Simulation summary

Within r2SCAN+rVV10, Ba4Bi2O (I4/mmm) is found to have a density-of-states mass of conduction electrons of 0.28 m_0, a CB effective density of states at 300 K of 3.6e+18 cm⁻³, an energy separation to the next conduction band of 0.37 eV, an effective mass (holes) of 0.33 m_0, a density of states effective mass of holes of 1.0 m_0 and an effective density of states at the valence band edge at 300 K of 2.6e+19 cm⁻³. Within r2SCAN, HfIr4Zn2Ga (P4/mmm, No. 123) is found to have a volume of 14.5 Å3/atom. LaRhGa (P4/nmm, No. 129) was studied in r2SCAN, where its reflectance at 450 nm equals 50 %, its reflectance at 550 nm equals 54 %, its reflectance at 633 nm equals 53 % and its reflectance at 650 nm equals 54 %. Within r2SCAN, Sr2Pt5Au5 (Pmmm, No. 47) is found to have a lightness in the CIE L*a*b* color space of 80, a color coordinate a* of 1, a CIELAB b* of 3 and a metric chroma C*ab of 3. Within r2SCAN+rVV10, C4H5N (Pnma) is found to have an electron effective mass of 1.50 m_0. Within r2SCAN, PbHfS3 (Pnma) is found to have a conduction-band effective mass along b of 0.28 m_0, a me* along a of 3.4 m_0 and an electron effective mass along c of 7.3 m_0. La6FeTe2 (P-62m, No. 189) was studied in r2SCAN+rVV10, where its La 5d orbital occupancy per atom equals 2.4, its occupied La 5d band centre relative to EF equals -1.51 eV, its La 4f orbital occupancy per atom equals 0.1, its occupied La 4f band centre relative to EF equals -1.22 eV, its Fe 3d orbital occupancy per atom equals 6.7 and its occupied Fe 3d band centre relative to EF equals -2.31 eV. Within r2SCAN+U, Mg(VO)2(PO4)2 (C2/m, No. 12) is found to have a highest spin moment in any atom-centred sphere of 0.71 μB. Within r2SCAN, Ta5Si3B (P63/mcm) is found to have a distance between the nearest tantalum and boron atoms of 2.29 angstrom, a minimum Ta–Ta interatomic distance of 2.63 angstrom and a distance between the nearest tantalum and silicon atoms of 2.65 angstrom. Within r2SCAN, MgIn5 (C2/m, No. 12) is found to have an absorption cross section per unit volume of a small sphere in water from 400 to 700 nm of 3.4 μm²/μm³ and an absorption cross section per unit volume of a small sphere in water from 700 to 1350 nm of 0.91 μm²/μm³. CaPdSb2 (Cmcm, No. 63) was studied in r2SCAN+rVV10, where its Bader volume averaged over Ca sites equals 15.5 Å^3, its Bader volume averaged over Pd sites equals 23.1 Å^3 and its Bader volume averaged over Sb sites equals 30.9 Å^3. BaSr2In3 (P4/mmm, No. 123) was studied in r2SCAN, where its mean Bader charge on barium atoms equals 1.11 e, its mean Bader charge on strontium atoms equals 1.28 e and its mean Bader charge on indium atoms equals -1.22 e. ZnCrPuO6 (P-31c, No. 163) was studied in r2SCAN, where its net magnetic moment μ equals 0.44 μB/atom. Within r2SCAN+rVV10, K3Tb3PaS8 (R-3m, No. 166) is found to have a formation energy from the elements of -2.13 eV per atom. Sr4CaAu2O8 (I4/mmm, No. 139) was studied in r2SCAN shifted to the HSE06 gap, where its refractive index at 589 nm (E ⊥ c) equals 2.24 and its refractive index along the c axis at 589 nm equals 1.98. Within r2SCAN, BaCaPd (P21/m) is found to have a formation energy from the elements of -0.43 eV per atom. Ti2W4Al3C3 (C2/c, No. 15) was studied in r2SCAN, where its distance between the nearest tungsten and carbon atoms equals 2.09 angstrom, its distance between the nearest titanium and carbon atoms equals 2.12 angstrom and its distance between the nearest tungsten and aluminum atoms equals 2.78 angstrom. Within r2SCAN, Fe4RhPd5 (C2/m, No. 12) is found to have a net magnetization of 1.32 T and a spin polarization P at the Fermi energy of -65 %. Within r2SCAN, LaMg2Ge2 (P4/mmm, No. 123) is found to have a Mg NQCC (absolute value) of 2.12 MHz, a highest zero-field quadrupole resonance frequency of the Mg nuclei of 0.614 MHz, a principal EFG component Vzz at the Ge site of 6.38 ×10²¹ V/m², an electric field gradient asymmetry η at the germanium nucleus of 0.00, a Ge NQCC (absolute value) of 30.2 MHz and a highest zero-field quadrupole resonance frequency of the Ge nuclei of 5.04 MHz. Within r2SCAN, Zn2(SeO4)(TeO3) (P21, No. 4) is found to have a density of states effective mass of holes of 18 m_0, an effective density of states at the valence band edge at 300 K of 1.9e+21 cm⁻³ and a valence-band separation Ev1 − Ev2 of 0.00 eV. Within r2SCAN, Zr2Co6C (Fm-3m) is found to have a formation energy from the elements of -0.15 eV per atom. Within r2SCAN, ScTaP (Pnma) is found to have a distance between the nearest tantalum and phosphorus atoms of 2.54 angstrom and a distance between the nearest scandium and phosphorus atoms of 2.72 angstrom. Within r2SCAN, Rb2Cr3As3 (Amm2, No. 38) is found to have a volume of 25.6 Å3/atom. YbPtGa (Pnma, No. 62) was studied in r2SCAN, where its reflectance at 450 nm equals 49 %, its reflectance at 550 nm equals 48 %, its reflectance at 633 nm equals 56 % and its reflectance at 650 nm equals 59 %.